DFT results

Calculations on V_Pt in Hf2 Pt4 Sb4 Zr1 (I-42m) (in the growth that favours it most) with r²SCAN with HSE06 band edges yield a defect formation energy E^f for a mid-gap Fermi level of 1.20 eV.
With HSE06, we obtain for Ta_Ti in RTP (rubidium titanyl phosphate) (site 4a at 0.13 0.5 0.57) (remark: further charges may be stable) a (+1/0) CTL above the VBM of 3.82 eV and a (+1/0) CTL below the CBM of 0.97 eV.